Simulation summary

ScCu2GaO4 (P-3m1, #164) was studied in MACE-MPA-0 (machine-learned potential), where its lowest q = 0 optical phonon frequency ν_opt (minus sign if imaginary) equals 51.15 cm^-1.
Within GGA-PBEsol, V4InC3 (P63/mmc) is found to have an E_f of -0.52 eV/atom.